Computed values

We ran r2SCAN meta-GGA on V3Ru4Cu [R-3m] and found that its V 3d PDOS at E_F (states/eV/V atom) is 0.43, its Ru 4d PDOS at E_F (states/eV/Ru atom) is 0.16 and its Cu 3d PDOS at E_F (states/eV/Cu atom) is 0.088.

When Rh5Ir4Cu [P4/mmm] is calculated with r2SCAN meta-GGA, the Rh 4d PDOS at E_F (states/eV/Rh atom) is 1.07, the Ir 5d PDOS at E_F (states/eV/Ir atom) is 1.06 and the Cu 3d PDOS at E_F (states/eV/Cu atom) is 0.32.